First-principles data

GGA-PBEsol gives Ar diffusion along the Σ5 (310)[001] symmetric tilt grain boundary in fcc Rh (remark: the same calculation in r2SCAN missed its lab check) a Q along [001] (formation + migration) of 2.20 eV and a Q along [13̄0] (formation + migration) of 2.43 eV.

r²SCAN gives grain-boundary diffusion of Cu along the Σ11 (113)[11̄0] symmetric tilt boundary of fcc Ir (remark: this method missed its lab check) a Q along [11̄0] (formation + migration) of 2.72 eV, a Q along [332̄] (formation + migration) of 3.80 eV, a change in diffusion activation energy from bulk to boundary (direction of lowest activation energy) of -1.30 eV and an E_a,gb(min) − E_a,bulk + ΔE_seg of -1.53 eV.